RbGaBiH (P3m1), Se substituting for Bi, 1 in 9; DFT (LDA); calculated HOMO-LUMO energy gap ΔE$_{HL}$: 0.000 eV
TiPdNiSn (F$\bar{4}$3m), (110) surface plane, slab thickness = 4.4 Å; DFT-r2SCAN; electronic DOS in a window of about ±0.2 eV centered on the Fermi energy: 0.880 states/eV per atom